Crystal & System & Functional & Substitution energy [eV] \\
\hline
perovskite barium metastannate & point defect Er$_{Ba}$, substituted fraction x = 1/8 & DFT (PBEsol) & -0.08 \\